Calculated properties

## the gas-phase dissociative ionization e⁻ + TeCl(SMe) → TeCl + SMe⁺ (rearranged) + 2 e⁻
B2GP-PLYP-D3(BJ)//ωB97X-D3(BJ) results
remark: not checked against measurements
thermochemical threshold at 0 K: 10.10 eV

## rhombohedral ZnInGaO4 in #160, As-for-Zn substitution (As_Zn), ordered model, q = +3, n_def = 1×10²⁰ cm⁻³, T = 300 K, BTE-RTA without phonon-carrier scattering
PBEsol (partly with r2SCAN force constants) + T-matrix and Boltzmann transport results
remark: the same calculation in r2SCAN missed its lab check on dopants that give free carriers; the defect's scattering is probably a little low; the real, disordered material conducts heat much less well
mean free path below which phonons carry 50% of the heat: 270 nm

## hexagonal Ti3SiC2 in #194, vacancy-mediated Cd diffusion, on the Si sublattice, in a pair with one Si vacancy
RPBE on r2SCAN geometries results
remark: not checked against measurements
solute–vacancy binding energy (positive = attractive): -0.02 eV

## w-AlN, Ta-for-Al substitution (Ta_Al), spin magnetic moments of 2 and 3 μB in charge states 0 and -1, respectively
HISS results
remark: such values missed their lab check
optical ionization energy (vertical) for electron detrapping from charge -1: 2.11 eV
vertical PL energy, valence band hole captured by the defect at q = -1: 4.51 eV

## beta-Ga2O3, In-for-Ga substitution next to a Be-for-Ga substitution (In_Ga–Be_Ga), charge 0, spin 1/2, on the Ga site with 4 O at a mean 1.84 Å and the Ga site with 6 O at a mean 2.00 Å, about C1 symmetry, nucleus: Be with 4 O at 1.61 to 1.84 Å, part of the defect, 1.84 Å from the atom with the most spin
HSE06 hybrid DFT results
isotropic part of the beryllium-9 hyperfine coupling tensor: 2.91 MHz
⁹Be anisotropic hyperfine parameter b (A∥ = a + 2b): -1.19 MHz
quadrupole interaction constant eQV_zz/h for ⁹Be: 1.05 MHz
asymmetry parameter of the electric-field-gradient (EFG) tensor: 0.11
integrated spin magnetization in the atom's Voronoi volume: -0.007 electrons
s-orbital spin population in the atom's PAW sphere: -0.002 electrons

## bare tetragonal SrTiO3(001), SrO-ended, ordered monolayer of the thiol C12H26S (R-SH → RS* + H*, R = dodecyl, H* on a surface anion), 3.3 × 10¹⁴ molecules/cm², 1 per cell
BEEF-vdW on rev-vdW-DF2 geometries results
remark: not checked against measurements
reaction energy per molecule relative to the uncoated surface and gas-phase molecules (negative = favorable): -1.91 eV

## Ir(111) (clean), band of the C-H stretch of CH3 bonded to N (the higher in wavenumber of 2 such; 4 modes per cell) at the reacting site after the step Hf(NMe2)4 → Hf(NMe2)3* + NMe2*, lateral cell size 1.0 nm²
rev-vdW-DF2 results
remark: not checked against measurements; the product may have lower forms
IIR per cell (E ⊥ surface): 50 km/mol

## β-Si3N4(0001) with 6.0 NH2 and 6.0 NH per nm², band of the bend of CH bonded to two C and Ru (the 4th highest in wavenumber of 4 such; 5 modes per cell) at the reacting site after the step N-H* + RuCp2 → N-Ru(C5H5)* + CpH, 1.5 nm² cell
r2SCAN+rVV10 results
remark: such values missed their lab check in r2SCAN+rVV10; the product may have lower forms
minimum harmonic wavenumber among the band's modes: 802 cm⁻¹
harmonic wave number of the uppermost mode in the band: 882 cm⁻¹
harmonic frequency ω seen with the IR field perpendicular to the surface plane: 845 cm⁻¹
harmonic IR band position for light polarized parallel to the surface: 860 cm⁻¹

## HCl-dosed clean amorphous HfO2, 0.8 HCl/nm², recoil ejection of Cl from the surface, T = 0 K, cell area A = 1.19 nm², outward recoil ⊥ surface, outermost Cl bound to 1 surface Hf
r2SCAN molecular dynamics results
remark: not checked against measurements; it probably comes clear as an ion, and the cost of making it neutral is counted; a learned potential made the glass; from the kinematics of one elastic head-on hit from behind, so not a sputtering threshold
kinematic minimum of the He ion energy for producing the threshold recoil: 16.6 eV
kinematic minimum of the Ne ion energy for producing the threshold recoil: 6.56 eV
kinematic minimum of the Ar ion energy for producing the threshold recoil: 6.09 eV
kinematic minimum of the Kr ion energy for producing the threshold recoil: 7.26 eV
kinematic minimum of the Xe ion energy for producing the threshold recoil: 9.06 eV
incident e⁻ energy at the onset of ejection by direct momentum transfer: 90.1 keV

## Ge in Fd-3m, Bi on Ge's site at the 90° Shockley partial, Burgers vector 1/6⟨112⟩, line along ⟨110⟩, glide plane (111), core structure: glide set, with the double-period reconstruction, one defect per 16.1 Å of line
r2SCAN meta-GGA results
nearest-neighbour distance of Bi in the bulk, charge state +1: 2.70 Å
Lowdin charge of Bi, bulk defect in charge state +1: 0.35 e

## oxygen vacancy (V_O) close to the interface between amorphous HfO2 and amorphous InGaZnO4, 2.0 Å deep in a-InGaZnO4, measured from interface 2
HISS results
remark: one site in one model; one charge is only metastable; the glass itself may hold the carrier; a nearby site is lower; a lower state of another sort isn't counted; a lower structure may be missing; the same calculation in HSE06 missed its lab check
(+2/0) charge transition level above the VBM of amorphous InGaZnO4: 3.68 eV

## a-InGaO (In:Ga = 1:2), O atom (bonded to 1 In and 2 Ga; 3.69 Å from the defect) at interstitial H (charge -1; as a hydroxyl; nearest metals In at 2.5 Å, In at 2.5 Å, In at 2.5 Å, Ga at 2.9 Å and Ga at 3.1 Å)
LAK on r2SCAN geometries results
remark: such values missed their lab check; a learned potential made the glass; metals trap two of the electrons, and in HSE06 such forms are almost never as stable as charge +1; includes a lasting rearrangement of the glass; the sign means little, as η is near 1
¹⁷O quadrupole coupling C_Q (eQV_zz/h): -2.99 MHz

## amorphous mixed oxide of indium, gallium and zinc in the atomic proportions 10:1:1, In atom (bonded to 5 O at 2.05 to 2.26 Å), quenched, defect-free, sample ID 7
r2SCAN with semicore states results
remark: such values missed their lab check, which had only other elements; a learned potential made the glass
QCC C_Q for In-115: 318 MHz

## Al7BN8 in Cm, interstitial Co, an ordered alloy
r2SCAN with HSE06 band edges results
remark: a lower state may be missing; less sure for a partly filled d or f shell; the host's gap may be too narrow
(1+/0) defect level above the top of the valence band: 2.59 eV
(1+/0) defect level below the bottom of the conduction band: 2.50 eV
(0/1−) defect level above the top of the valence band: 4.20 eV
(0/1−) defect level below the bottom of the conduction band: 0.89 eV

## non-crystalline Zr2Al2O7, one Ne atom, at one cell's bottleneck, in a ring of 4 Al, 2 Zr and 6 O atoms, centred 1.69 Å from the nearest atom of the undisturbed glass, closest contact Ne to O 2.23 Å
rev-vdW-DF2 on r2SCAN+rVV10 geometries results
remark: not checked against measurements; a learned potential made the glass; bonds of the glass change
permeation activation energy EP (maximum along the most favorable pathway through the glass, measured from the free gas): 2.90 eV
diffusion barrier (highest point on the lowest-barrier path through the glass, relative to the lowest-energy site): 1.73 eV

## atomic N adsorbed on bare Cu(110), coverage 0.93 per nm²
r2SCAN+rVV10 results
E_def(surface): 0.46 eV
interaction energy of the deformed adsorbate and surface: -4.53 eV
non-local van der Waals contribution to the adsorption energy: -0.11 eV
ΔE_ZPE on adsorption: 0.07 eV
highest adsorbate harmonic frequency: 476 cm⁻¹